DFT results

Si-I, H_i–Pd_Si pair, most favourable atomic arrangement for each defect charge | DD-r2SCAN | ΔV_rel (q = +1, E_F = E_V) 1.1 Å³ | relaxation volume of the defect with charge +1, electron chemical potential at the CBM -1.6 Å³ | biaxial strain coefficient of the defect formation energy ((001) plane, tensile positive), lowest value over all orientations, charge state +1, Fermi energy at the valence-band edge -102 meV/% | largest (most positive) strain derivative of the formation energy among defect orientations, (001) biaxial tension, charge state +1, Fermi level at the valence band maximum 38 meV/% | dE_f/dε for uniaxial stress ∥ [110] (ε > 0 in tension, q = +1, E_F = E_VBM, min. over orientations) -135 meV/% | max. dE_f/dε over orientations (uniaxial stress ∥ [110], tensile ε > 0, q = +1, E_F = E_VBM) 40 meV/%
the reaction Co(iPr-amd)2* → Co(iPr-amd)* + iPr-amd* on Co/Si-terminated CoSi(100) precovered with 14.1 Si per nm², 1.56 nm² cell, iPr-amd: N,N'-diisopropylacetamidinate | optB88-vdW//rev-vdW-DF2 (remark: the same calculation in rev-vdW-DF2 missed its lab check on clean surfaces' barriers; the barrier may be far too high, as the path may not begin at the reactant's lowest pose; the path may rise further; only an estimate, as no saddle converged) | energy barrier for the surface reaction from the adsorbed initial state 0.59 eV | transition-state energy referenced to the vapour-phase reactant -1.98 eV
the reaction CH2C* → CHC* + H* on Si/Ti-terminated Ti5Si3(0001) | optB88-vdW//rev-vdW-DF2 (remark: the same calculation in rev-vdW-DF2 missed its lab check; the program warned about an electronic state; an adsorbed atom has sunk below the surface) | energy barrier for the surface reaction from the adsorbed initial state 0.48 eV
CH2NH2(a) → CH2NH(a) + H(a) on RuAl(110)-Al/Ru | RPBE//rev-vdW-DF2 | energy barrier for the surface reaction from the adsorbed initial state 0.94 eV
H2O* → OH* + H* on Mo(110) precovered with 12.5 CO/nm², in-plane cell area 1.12 nm² | harmonic transition-state theory on rev-vdW-DF2 (remark: this method missed its lab check on clean surfaces' barriers; any barrier to entering the layer is left out) | base-10 logarithm of the reaction probability per incident gas molecule at 300 °C, if not blocked by the layer -4.1
CH3CH2I* → CH3CHI* + H* on Rh(111) with 2.5 Me-amd per nm², 1.57 nm² cell, Me-amd: N,N'-dimethylacetamidinate | RPBE//rev-vdW-DF2 (remark: the barrier may be too high, as the path starts above the reactants' lowest state; the clean surface's cell may differ in width; the clean surface's value is doubtful) | coverage-induced shift of the transition-state energy from its clean-surface value, both relative to the gas phase 1.97 eV
α-quartz SiO2(10-10) with 7.6 × 10¹⁴ vicinal silanols cm⁻², etch step (*O)2Si(OH)2 + H2O(g) → (*O)Si(OH)3 + *OH (H2O breaking the Si-O back bond; once the site has reacted with 1 H2O), simulation cell of 1.31 nm² | rev-vdW-DF2//r2SCAN+rVV10 (remark: not checked against measurements) | reactant adsorption energy (negative if bound) -0.63 eV | ΔE_rxn from isolated reactants to product 0.06 eV | reaction energy ΔE at the best site identified (product minus isolated reactants) -0.31 eV
a-InGaZnO (In:Ga:Zn = 1:4:1), In atom (with a share of the trapped electrons; neighbours O at 2.13, 2.19 and 2.21 Å; nearest metal Ga at 2.80 Å; 4.32 Å from the defect) at interstitial H (charge -1; as a hydroxyl; nearest metals Ga at 2.3 Å, Zn at 2.6 Å, Ga at 2.6 Å, In at 2.8 Å and Zn at 2.9 Å) | LAK ΔSCF on r2SCAN geometries (remark: not checked against measurements; a learned potential made the glass; metals trap two of the electrons, and in HSE06 such forms are almost never as stable as charge +1; includes a lasting rearrangement of the glass; without the cell's charged background, about 0.2 eV higher per unit of positive charge) | In 3d core-level binding energy shift relative to the In average in the defect-free film -0.54 eV
NH2/NH-terminated β-Si3N4(0001) (6.0 NH2/nm², 6.0 NH/nm²), etch step (*N)2GeF2 + HF(g) + H2O(g) → (*N)GeF3···*NH + H2O(g) (HF adding across the Ge-N back bond, with H2O as the proton's relay; once the site has reacted with 1 HF; Ge in place of the reacting Si atom; the site also has a dative bond to *NH2), simulation cell of 1.50 nm² | r2SCAN+rVV10 (remark: not checked against measurements) | E_coads (both molecules before reaction, negative when bound) -1.63 eV
gallium zinc oxide (amorphous, 1 Ga per 2 Zn), O atom (bonded to 1 Ga and 3 Zn; 3.30 Å from the defect) at an O vacancy (charge +2; the missing O was bonded to 3 Zn; nearest metals Zn at 1.8 Å, Zn at 1.9 Å, Ga at 3.0 Å, Ga at 3.1 Å and Ga at 3.2 Å) | r2SCAN meta-GGA (remark: such values missed their lab check; a learned potential made the glass; includes a lasting rearrangement of the glass) | ¹⁷O quadrupolar coupling constant C_Q -1.92 MHz | η (EFG) 0.50
(001)Si/HfO2 structure, O atom (bonded to 1 H at 0.97 Å, 1 Si at 1.76 Å and 1 Hf at 2.22 Å; bonded to the added H; 0.8 Å into the amorphous HfO2 from the interface) at an O vacancy with added H (charge +3; 0.5 Å into the amorphous HfO2 from the interface) in a stack | PBEsol ΔSCF on HSE06 geometries (remark: atoms' shifts narrowly missed their lab check; one small model of the interface; includes a wider rearrangement of the stack; atoms move off their sites; the passivant doesn't stay bonded at the defect) | O 1s core-level shift (CLS) referenced to the same atom in the defect-free cell 3.55 eV | O 1s chemical shift due to initial-state effects, relative to the same atom in the defect-free system 2.91 eV | core-hole screening contribution to the O 1s shift with respect to the same atom in the absence of the defect 0.64 eV
loss of one H⁺ and 3 H2O from [Hg(C3H4N2)(H2O)5]²⁺ to give [Hg(C3H4N2)(OH)(H2O)]⁺ in aqueous solution, ligand, in any protonation state: imidazole | ωB97M-V/C-PCM//B3LYP-D4 with no outer waters and a literature proton hydration energy (remark: the same calculation in ωB97M-V/SMD missed its lab check) | pK_a at 25 °C -4.2
monoclinic HfO2, Zr_Hf–Ti_Hf pair, +1 charge state, S = 1/2, symmetry close to C1 | r2SCAN on HSE06 geometries | spin population summed over all Hf atoms -0.03 electrons | spin population summed over all O atoms 1.07 electrons | spin population summed over all Ti atoms -0.04 electrons | spin population summed over all Zr atoms -0.01 electrons
amorphous In-Ga-Zn oxide (In:Ga:Zn = 4:2:3), In atom (bonded to 5 O; 3.61 Å from the defect) at an O vacancy (charge 0; the missing O was bonded to 2 In and 1 Zn; nearest metals In at 1.8 Å, Zn at 2.0 Å, In at 2.1 Å, In at 3.5 Å and Ga at 3.5 Å) | LAK on r2SCAN geometries (remark: such values missed their lab check, which had only other elements; a learned potential made the glass; the sign means little, as η is near 1) | indium-115 quadrupolar coupling C_Q 175 MHz
4H-SiC, Ti_Si–Si_C pair, 4H polytype, charge -1, spin 1/2, on the quasi-cubic site of C and the quasi-cubic site of Si, about Cs symmetry, nucleus: Si with 3 C at 1.88 to 1.89 Å and 1 Si at 2.17 Å, 3.82 Å from the atom with the most spin, mean of 2 alike | HSE06 hybrid DFT | spin density integrated over the atom's Voronoi cell 0.008 electrons | atomic s spin population ρ_s (PAW sphere) 0.003 electrons | p contribution to the site's PAW-sphere spin magnetisation 0.003 electrons
amorphous Ga-Zn oxide (Ga:Zn = 1:1), O atom (bonded to 1 Ga and 3 Zn; 3.36 Å from the defect) at interstitial H (charge -1; as a hydroxyl; nearest metals Ga at 2.5 Å, Zn at 2.6 Å, Zn at 2.8 Å, Zn at 2.8 Å and Ga at 3.1 Å) | HSE06 on r2SCAN geometries (remark: such values missed their lab check; a learned potential made the glass; metals trap two of the electrons; includes a lasting rearrangement of the glass) | ¹⁷O quadrupolar coupling constant C_Q 3.88 MHz